First-principles data

Formula	System	Functional	Remark	ε(-1/-2) − E_VBM at ΔV/V = -1.5% (hydrostatic) [eV]	ε(-1/-2) − E_VBM at ΔV/V = +1.5% (hydrostatic) [eV]	ε(-1/-2) − E_VBM at -2% biaxial (001) strain [eV]	ε(-1/-2) − E_VBM at +2% biaxial (001) strain [eV]	ε(-1/-2) − E_VBM for the lowest-energy orientation under [100] uniaxial stress at -1% strain [eV]	ε(-1/-2) − E_VBM for the lowest-energy orientation under [100] uniaxial stress at +1% strain [eV]
sapphire (Al₂O₃)	C_{O}, most stable configuration of each charge state	DFT-HSE06	the supercell may bias an open shell's anisotropy; not checked against measurements	5.526	5.274	5.556	5.022	5.405	5.316